{"formula": "SrMgLiSi2 (strontium magnesium lithium silicide)", "sg": "P4_2/mmc", "xc": "LDA", "density of states N(E) averaged over approximately E_F ± 0.2 eV [states/eV per atom]": 0.243}